Calculated properties

Calculations on the recoil ejection of N from the surface of AlN(0001) terminated by OH on 75 % and H2O on 25 % of the top-layer Al atoms (momentum imparted along the outward normal to N lying 2.87 Å below the uppermost atom and held to the surface by 4 N-Al bonds, 1.00 nm² surface cell at 0 K) with r2SCAN molecular dynamics (remark: not checked against measurements) yield an estimated outward kinetic energy of the ejected N atom after a recoil of 16.32 eV of 1.21 eV.